At the HSE06+D3 level, Bi2OSe2 in P4/nmm shows a magnetization M of 0.00 μB/atom.
According to r2SCAN+rVV10, RaThSbS in P4/nmm has a magnetization M of 0.00 μB/atom.
At the r2SCANh level, I-Cu2WS4 in I-42m shows a magnetization M of 0.00 μB/atom.
According to OFR2, NiP2 in Pnnm has a magnetization M of 0.00 μB/atom.
According to r2SCAN0, PbPd7BrF15 in R3 (remark: the magnetic order is undecided) has a magnetization M of 0.08 μB/atom.
According to r²SCAN, Sc4MgCu3 in Im-3m has a magnetization M of 0.00 μB/atom.
According to r²SCAN, Sr2AgO3 in Immm has a magnetization M of 0.00 μB/atom.
According to r²SCAN, ScZr19Sb12N3Br in P312 has a magnetization M of 0.00 μB/atom.
At the HSE06 level, Mg2Ge3O8 in P4332 shows a magnetization M of 0.00 μB/atom.
At the r²SCAN level, CsPrRu4SiAs3 in P4mm (remark: 4f moments left out) shows a magnetization M of 0.00 μB/atom.
At the r²SCAN level, CsNi20N4 in Cmmm (remark: the magnetic order is undecided) shows a magnetization M of 0.35 μB/atom.
According to r2SCAN+rVV10, Ca4Ag4Bi4Ge4(OH)3Se14Cl in P-1 has a magnetization M of 0.00 μB/atom.